{"compound": "InBaRbAs2", "space_group": "C2/m", "method": "HSE06", "calculated band-gap energy [eV]": 1.73}
{"compound": "SnPtLi2", "space_group": "F-43m", "method": "PBE", "theoretical density [g/cm^3]": 8.47, "E_hull (compound itself excluded from the hull) [meV atom⁻¹]": -107, "cohesive energy [eV/atom]": 3.63, "DOS at EF [per eV per atom]": 0.34}